crystal  symmetry  case  method  remark  result
Au1 Ga2 La3  P4/mmm, No. 123  -2.25% biaxial strain in (001), no Poisson relaxation  PBEsol  -  lowest optical phonon frequency at Γ (imaginary shown as negative) 57.04 1/cm
Cd1 Hg2 Mg1 Te4  I-4, No. 82  -  SG4  -  conduction-band effective mass 0.04 m_0
Co4 Ir1 Mn1  F-43m, No. 216  -  r2SCAN+rVV10  -  DOS near EF (about ±0.2 eV) 0.681 states/eV per atom; spin polarization near EF -63.68 %; largest local spin magnetic moment μ_spin 3.770 μB
Ba4Li3AgAs4  Imm2  -  PBEsol  -  lattice constant a 4.579 Å; b 17.45 Å; cell parameter along the c axis 7.923 Å; calculated density 5.131 g/cm³; ⟨dNN⟩ 2.891 Å; mean nearest-neighbour (NN) distance of barium for a coordination number of 12 3.426 Å
Bi2 Nb1 O8 Ta1  P2, No. 3  -  r2SCAN  -  mean nearest-neighbour (NN) distance of niobium for a coordination number of 6 2.016 Å; mean nearest-neighbour (NN) distance of tantalum for a coordination number of 6 2.009 Å
Cl1 H1 I2 Rb4  Cmmm, No. 65  -  rSCAN  doubtful: it includes the strain energy of another functional's geometry  enthalpy of mixing ΔH_mix from the Cmmm end members Rb₄HCl₃ and Rb₄HI₃ 39.59 meV atom⁻¹
Ag2 Cd1 Se2 Te2 Ti1  Fmm2, No. 42  -  HSE06  -  formation energy -0.56 eV per atom
Hf2 Sb3 Sn1  P-4m2, No. 115  -  r2SCAN  -  DOS near EF (about ±0.2 eV) 0.336 states/eV per atom
As2 Ga1 In4 P3  R3m, No. 160  -  GFN1-xTB (tight binding)  -  modulus of rigidity (Hill average) 21.26 GPa; VRH-averaged elastic modulus E 57.31 GPa; single-crystal elastic constant C11 90.81 GPa; single-crystal elastic constant C12 48.55 GPa; single-crystal elastic constant C13 43.89 GPa; single-crystal elastic constant C33 111.6 GPa
Br1 C3 N1  P2₁/m, No. 11  external pressure of 1 GPa  HSE06+D3  -  calculated electronic band gap 4.66 eV
Al1 C2 Zr5  P-6m2, No. 187  -  r2SCAN  -  calculated electronic band gap 0.00 eV
In1 Ni6 W1  P4/mmm, No. 123  -  PBEsol  -  atomic volume 12.0 Å^3/atom